First-principles data

Task: estimate the r²SCAN result for substitutional N on the O site in amorphous In-Zn-O (In:Zn = 1:2) (at an O site originally bonded to Zn at 1.86 Å, Zn at 1.90 Å, Zn at 1.90 Å) (remark: a learned potential made the glass; not checked against measurements, and a related check on crystals missed; a single hole may be bound too weakly; one site in one model).
Answer: transition level below conduction band (+1/0) 0.42 eV, transition level below conduction band (0/-1) 0.05 eV, transition level above valence band (+1/0) 0.69 eV and transition level above valence band (0/-1) 1.06 eV

Task: estimate the PBEsol + Landauer transport result for S at the (10-12)[1-210] symmetric tilt grain boundary in hcp Ru (substituting for Ru, 5.84 solute atoms per nm²) (remark: the same calculation in r2SCAN missed its lab check on pure metals' clean boundaries; may not be converged).
Answer: specific resistance added to the clean boundary's -0.061 fΩ m², specific resistance 0.483 fΩ m², mean electron reflection probability 45.5 % and Landauer conductance per area 0.9437 ×10¹⁵ S/m²